Relaxed structures from a DFT study of AlF adsorbed on Al-terminated Ni2Al3(10-11)

They can include metastable forms and reference structures, such as a clean host or a free molecule. Learned potentials proposed many of the starting structures, and made any amorphous part.

A slab (Al61FNi30), relaxed in rev-vdW-DF2 with the first 50 atoms held:
92
Lattice="11.7163 0 0 -5.5533 10.3166 0 0 0 25" pbc="T T F"
Al 5.361 1.13 6
Al 1.908 3.193 6
Al -1.546 5.256 6
Al 6.716 7.32 6
Al 3.262 9.383 6
Al 2.685 0.572 6.107
Al 8.154 1.882 6.054
Al -0.769 2.635 6.107
Al 4.7 3.946 6.054
Al 7.493 4.698 6.107
Al 1.246 6.009 6.054
Al 4.039 6.762 6.107
Al -2.208 8.072 6.054
Al 0.585 8.825 6.107
Al 6.055 10.136 6.054
Ni 9.837 0.777 7.418
Ni 6.383 2.841 7.418
Ni 2.929 4.904 7.418
Ni -0.524 6.967 7.418
Ni -3.978 9.031 7.418
Ni 7.162 0.221 7.528
Ni 3.708 2.284 7.528
Ni 0.254 4.348 7.528
Ni -3.2 6.411 7.528
Ni 5.063 8.474 7.528
Al 2.598 0.427 8.839
Al -0.856 2.49 8.839
Al 7.407 4.553 8.839
Al 3.953 6.617 8.839
Al 0.499 8.68 8.839
Al 5.391 1.179 8.892
Al 8.184 1.932 8.946
Al 1.937 3.243 8.892
Al 4.73 3.995 8.946
Al -1.517 5.306 8.892
Al 1.276 6.059 8.946
Al 6.746 7.369 8.892
Al -2.178 8.122 8.946
Al 3.292 9.433 8.892
Al 6.085 10.185 8.946
Ni 7.074 0.074 10.257
Ni 3.62 2.138 10.257
Ni 0.166 4.201 10.257
Ni -3.287 6.264 10.257
Ni 4.975 8.328 10.257
Ni 0.945 1.582 10.366
Ni 9.207 3.645 10.366
Ni 5.753 5.708 10.366
Ni 2.299 7.771 10.366
Ni -1.155 9.835 10.366
Al 4.661 3.854 11.637
Al 1.193 5.923 11.636
Al -2.258 7.984 11.636
Al 5.993 10.057 11.637
Al 2.605 0.441 11.698
Al 8.092 1.779 11.691
Al -0.843 2.51 11.705
Al 7.418 4.574 11.705
Al 3.962 6.629 11.698
Al 5.406 1.215 11.804
Al 1.967 3.284 11.759
Al -1.496 5.341 11.765
Al 6.768 7.415 11.759
Al 0.531 8.734 11.758
Al 3.315 9.463 11.804
Ni 9.884 0.877 13.225
Ni 0.852 1.401 13.183
Ni 6.449 2.929 13.225
Ni 9.104 3.471 13.196
Ni 5.638 5.541 13.183
Ni 2.183 7.581 13.156
Ni -1.267 9.642 13.156
Ni 2.992 4.973 13.257
Ni -0.486 7.031 13.258
Ni -3.948 9.118 13.257
Al 2.745 0.619 14.447
Al 4.574 3.667 14.415
Al 1.102 5.74 14.415
Al 4.052 6.838 14.447
Al -2.376 7.818 14.415
Al 5.869 9.892 14.415
Al -0.727 2.679 14.469
Al 1.915 3.167 14.453
Al 7.512 4.757 14.468
Al -1.56 5.234 14.468
Al 6.689 7.314 14.453
Al 5.372 1.1 14.557
Al 8.082 1.762 14.602
Al 0.539 8.748 14.595
Al 3.23 9.378 14.557
Al 7.08 0.084 16.348
F 7.087 0.094 18.025

A slab (Al61FNi30), relaxed in rev-vdW-DF2 with the first 50 atoms held:
92
Lattice="11.7163 0 0 -5.5533 10.3166 0 0 0 25" pbc="T T F"
Al 5.361 1.13 6
Al 1.908 3.193 6
Al -1.546 5.256 6
Al 6.716 7.32 6
Al 3.262 9.383 6
Al 2.685 0.572 6.107
Al 8.154 1.882 6.054
Al -0.769 2.635 6.107
Al 4.7 3.946 6.054
Al 7.493 4.698 6.107
Al 1.246 6.009 6.054
Al 4.039 6.762 6.107
Al -2.208 8.072 6.054
Al 0.585 8.825 6.107
Al 6.055 10.136 6.054
Ni 9.837 0.777 7.418
Ni 6.383 2.841 7.418
Ni 2.929 4.904 7.418
Ni -0.524 6.967 7.418
Ni -3.978 9.031 7.418
Ni 7.162 0.221 7.528
Ni 3.708 2.284 7.528
Ni 0.254 4.348 7.528
Ni -3.2 6.411 7.528
Ni 5.063 8.474 7.528
Al 2.598 0.427 8.839
Al -0.856 2.49 8.839
Al 7.407 4.553 8.839
Al 3.953 6.617 8.839
Al 0.499 8.68 8.839
Al 5.391 1.179 8.892
Al 8.184 1.932 8.946
Al 1.937 3.243 8.892
Al 4.73 3.995 8.946
Al -1.517 5.306 8.892
Al 1.276 6.059 8.946
Al 6.746 7.369 8.892
Al -2.178 8.122 8.946
Al 3.292 9.433 8.892
Al 6.085 10.185 8.946
Ni 7.074 0.074 10.257
Ni 3.62 2.138 10.257
Ni 0.166 4.201 10.257
Ni -3.287 6.264 10.257
Ni 4.975 8.328 10.257
Ni 0.945 1.582 10.366
Ni 9.207 3.645 10.366
Ni 5.753 5.708 10.366
Ni 2.299 7.771 10.366
Ni -1.155 9.835 10.366
Al 8.094 1.825 11.641
Al 1.224 5.929 11.641
Al -2.256 7.989 11.648
Al 6.005 10.053 11.647
Al 2.617 0.458 11.731
Al -0.861 2.511 11.705
Al 4.629 3.826 11.68
Al 0.52 8.685 11.706
Al 5.428 1.204 11.758
Al 1.941 3.286 11.759
Al 7.462 4.607 11.765
Al -1.464 5.348 11.763
Al 3.974 6.69 11.765
Al 6.767 7.405 11.779
Al 3.303 9.498 11.763
Ni 5.646 5.53 13.017
Ni 0.836 1.406 13.191
Ni 6.397 2.928 13.223
Ni 3 4.957 13.223
Ni -1.258 9.655 13.192
Ni 9.884 0.893 13.264
Ni 9.069 3.46 13.279
Ni -0.445 7.064 13.264
Ni 2.202 7.563 13.278
Ni -3.939 9.097 13.263
Al 5.207 1.23 14.438
Al 7.907 1.535 14.386
Al -0.66 2.786 14.431
Al 2.069 3.105 14.438
Al 1.058 5.627 14.386
Al -2.354 7.828 14.432
Al 0.667 8.993 14.431
Al 5.909 9.891 14.432
Al 2.66 0.53 14.522
Al -1.64 5.294 14.453
Al 6.678 7.256 14.489
Al 3.34 9.318 14.453
Al 4.695 3.937 14.705
Al 7.392 4.66 14.65
Al 4.053 6.655 14.65
Al 5.707 5.63 16.498
F 5.849 5.869 18.152

A slab (Al61FNi30), relaxed in rev-vdW-DF2 with the first 50 atoms held:
92
Lattice="11.7163 0 0 -5.5533 10.3166 0 0 0 25" pbc="T T F"
Al 5.361 1.13 6
Al 1.908 3.193 6
Al -1.546 5.256 6
Al 6.716 7.32 6
Al 3.262 9.383 6
Al 2.685 0.572 6.107
Al 8.154 1.882 6.054
Al -0.769 2.635 6.107
Al 4.7 3.946 6.054
Al 7.493 4.698 6.107
Al 1.246 6.009 6.054
Al 4.039 6.762 6.107
Al -2.208 8.072 6.054
Al 0.585 8.825 6.107
Al 6.055 10.136 6.054
Ni 9.837 0.777 7.418
Ni 6.383 2.841 7.418
Ni 2.929 4.904 7.418
Ni -0.524 6.967 7.418
Ni -3.978 9.031 7.418
Ni 7.162 0.221 7.528
Ni 3.708 2.284 7.528
Ni 0.254 4.348 7.528
Ni -3.2 6.411 7.528
Ni 5.063 8.474 7.528
Al 2.598 0.427 8.839
Al -0.856 2.49 8.839
Al 7.407 4.553 8.839
Al 3.953 6.617 8.839
Al 0.499 8.68 8.839
Al 5.391 1.179 8.892
Al 8.184 1.932 8.946
Al 1.937 3.243 8.892
Al 4.73 3.995 8.946
Al -1.517 5.306 8.892
Al 1.276 6.059 8.946
Al 6.746 7.369 8.892
Al -2.178 8.122 8.946
Al 3.292 9.433 8.892
Al 6.085 10.185 8.946
Ni 7.074 0.074 10.257
Ni 3.62 2.138 10.257
Ni 0.166 4.201 10.257
Ni -3.287 6.264 10.257
Ni 4.975 8.328 10.257
Ni 0.945 1.582 10.366
Ni 9.207 3.645 10.366
Ni 5.753 5.708 10.366
Ni 2.299 7.771 10.366
Ni -1.155 9.835 10.366
Al 8.088 1.82 11.643
Al 1.223 5.921 11.643
Al -2.244 7.984 11.642
Al 5.994 10.061 11.642
Al 2.614 0.453 11.702
Al -0.848 2.522 11.713
Al 4.645 3.854 11.664
Al 6.78 7.428 11.72
Al 0.524 8.702 11.713
Al 5.418 1.216 11.757
Al 1.957 3.284 11.757
Al 7.435 4.61 11.773
Al -1.47 5.343 11.759
Al 3.989 6.669 11.773
Al 3.303 9.492 11.759
Ni 9.879 0.876 13.249
Ni 0.82 1.392 13.195
Ni 9.086 3.471 13.222
Ni 5.623 5.491 13.2
Ni -0.457 7.051 13.249
Ni 2.203 7.582 13.222
Ni -3.916 9.135 13.239
Ni -1.263 9.635 13.195
Ni 6.406 2.919 13.265
Ni 2.988 4.961 13.265
Al 2.744 0.671 14.445
Al 5.366 1.084 14.437
Al 7.984 1.608 14.416
Al 1.866 3.175 14.437
Al 1.086 5.729 14.416
Al 6.711 7.311 14.376
Al -2.374 7.791 14.411
Al 5.886 9.855 14.411
Al -0.745 2.707 14.465
Al -1.582 5.262 14.452
Al 0.637 8.88 14.465
Al 3.284 9.354 14.452
Al 4.508 3.624 14.555
Al 7.498 4.691 14.635
Al 4.031 6.762 14.635
F 4.713 3.967 16.358
Al 5.682 5.59 16.407

A slab (Al61FNi30), relaxed in rev-vdW-DF2 with the first 50 atoms held:
92
Lattice="11.7163 0 0 -5.5533 10.3166 0 0 0 25" pbc="T T F"
Al 5.361 1.13 6
Al 1.908 3.193 6
Al -1.546 5.256 6
Al 6.716 7.32 6
Al 3.262 9.383 6
Al 2.685 0.572 6.107
Al 8.154 1.882 6.054
Al -0.769 2.635 6.107
Al 4.7 3.946 6.054
Al 7.493 4.698 6.107
Al 1.246 6.009 6.054
Al 4.039 6.762 6.107
Al -2.208 8.072 6.054
Al 0.585 8.825 6.107
Al 6.055 10.136 6.054
Ni 9.837 0.777 7.418
Ni 6.383 2.841 7.418
Ni 2.929 4.904 7.418
Ni -0.524 6.967 7.418
Ni -3.978 9.031 7.418
Ni 7.162 0.221 7.528
Ni 3.708 2.284 7.528
Ni 0.254 4.348 7.528
Ni -3.2 6.411 7.528
Ni 5.063 8.474 7.528
Al 2.598 0.427 8.839
Al -0.856 2.49 8.839
Al 7.407 4.553 8.839
Al 3.953 6.617 8.839
Al 0.499 8.68 8.839
Al 5.391 1.179 8.892
Al 8.184 1.932 8.946
Al 1.937 3.243 8.892
Al 4.73 3.995 8.946
Al -1.517 5.306 8.892
Al 1.276 6.059 8.946
Al 6.746 7.369 8.892
Al -2.178 8.122 8.946
Al 3.292 9.433 8.892
Al 6.085 10.185 8.946
Ni 7.074 0.074 10.257
Ni 3.62 2.138 10.257
Ni 0.166 4.201 10.257
Ni -3.287 6.264 10.257
Ni 4.975 8.328 10.257
Ni 0.945 1.582 10.366
Ni 9.207 3.645 10.366
Ni 5.753 5.708 10.366
Ni 2.299 7.771 10.366
Ni -1.155 9.835 10.366
Al 8.1 1.804 11.635
Al 1.204 5.924 11.635
Al -2.256 7.984 11.635
Al 6 10.052 11.636
Al 2.618 0.46 11.729
Al -0.848 2.501 11.703
Al 4.643 3.85 11.659
Al 7.421 4.57 11.711
Al 3.961 6.637 11.711
Al 0.505 8.692 11.703
Al 5.425 1.204 11.8
Al 1.943 3.285 11.799
Al -1.489 5.341 11.771
Al 6.771 7.412 11.755
Al 3.31 9.474 11.771
Ni 0.836 1.381 13.193
Ni 6.429 2.936 13.248
Ni 9.106 3.451 13.204
Ni 2.992 4.99 13.248
Ni 5.656 5.545 13.169
Ni 2.177 7.591 13.203
Ni -3.939 9.097 13.245
Ni -1.28 9.643 13.192
Ni 9.869 0.865 13.263
Ni -0.462 7.036 13.263
Al 7.943 1.582 14.399
Al -0.682 2.718 14.433
Al 1.082 5.68 14.398
Al -2.365 7.786 14.398
Al 0.617 8.94 14.433
Al 5.878 9.861 14.399
Al 5.271 1.173 14.533
Al 1.99 3.134 14.533
Al 4.611 3.798 14.523
Al 7.526 4.744 14.475
Al -1.56 5.233 14.472
Al 4.064 6.813 14.474
Al 6.703 7.298 14.463
Al 3.248 9.36 14.472
Al 2.639 0.495 14.573
F 2.623 0.471 16.41
Al 3.641 2.166 16.507
